Calculated properties

With r²SCAN+rVV10, we obtain for the (10-10) surface of AgBe2AlO4 in P-3m1 an E_vac − E_VBM of 5.14 eV.